Simulation summary

CrCuAl (P4/nmm, tetragonal), (101) face, d_slab = 8.3 Å by r2SCAN -> work function 4.03 eV